First-principles data

monoclinic Al₃Si₄Sb₃ [P2₁, #4]
functional: r2SCAN+rVV10
V/N: 26 Å^3/atom

tetragonal CdNa₄O₃ [I4̄m2, #119]
functional: HSE06
calculated lowest direct bandgap: 2.57 eV
calculated E_g (with SOC): 2.57 eV

monoclinic Ni₄Co₅MgY₂ [Cm, #8]
functional: r²SCAN
bulk modulus K: 129 GPa

W4MnSi2 [Cmme]
functional: r²SCAN
V/N: 14 Å^3/atom

monoclinic ZrScCoO₅ [Cc, #9]
functional: r2SCAN+U
mass density: 5.19 g/cm^3
ΔE vs. competing phases: 122 meV atom⁻¹

trigonal PdFeYAs₂ [P3m1, #156]
functional: r2SCAN, by a search for non-collinear orders
net magnetic moment (non-collinear calculation): 0.00 μB per formula unit

cubic PtCs₂H₆ [Fm3̄m, #225]
functional: r²SCAN
net magnetization: 0.0 μB per atom

tetragonal Ga₄PdCr₆ [P4/mmm, #123]
functional: r²SCAN
mass density: 7.65 g/cm^3
ΔE vs. competing phases: 40 meV atom⁻¹
cohesive energy: 3.46 eV atom⁻¹
electronic DOS g(E_F): 0.30 per eV per atom

tetragonal Fe₄Ti₃Ge [P4/mmm, #123]
functional: r²SCAN
net magnetization: 0.0 μB per atom

orthorhombic zinc tin nitride [Pna2₁, #33]
functional: r2SCAN+rVV10
net magnetization: 0.0 μB per atom

orthorhombic boron oxyfluoride [Pnma, #62]
functional: r²SCAN
bulk modulus K: 22 GPa

hexagonal Ga₂Ni₃Ge [P6₃/mmc, #194]
functional: r²SCAN
E_f: -0.4 eV atom⁻¹

monoclinic Zn₃Mn₂Sb₄ [Pm, #6]
functional: r2SCAN+rVV10
remark: the magnetic order is undecided
maximum magnetic moment on an individual atom: 4.25 μB
J_s: 0.44 T
magnitude of the spin polarisation of the Fermi-level density of states: 10 %
energy gain of the FM state over the most stable alternative spin configuration: 0.0 meV per magnetic atom

tetragonal BiW₅Nb₄ [P4/m, #83], (100)-oriented surface
functional: r²SCAN
surface energy σ: 1.7 J/m^2

monoclinic Cr₃Fe₅Ni₃CuO₁₆ [Cm, #8]
functional: r²SCAN
maximum magnetic moment on an individual atom: 3.75 μB
J_s: 0.04 T
energy gain of the FM state over the most stable alternative spin configuration: -197 meV per magnetic atom

trigonal SnGe₂O₅ [P3̄, #147]
functional: r2SCAN+rVV10
mass density: 5.73 g/cm^3
ΔE vs. competing phases: 53 meV atom⁻¹
cohesive energy: 4.98 eV atom⁻¹